DFT results

B3 CTi (110) surface, 14.9 Å slab by LAK (remark: doubtful: it includes the strain energy of another functional's geometry) => surface energy 2.08 J/m2; vs measured: CTi (Fm-3m): mean surface energy = 1.19 J/m² (face)
In (I4/mmm), (101) surface, 13.5 Å film by PBE => surface energy 0.34 J/m2; vs measured: In (I4/mmm): mean surface energy = 0.674 J/m² (high temperature, near melting point)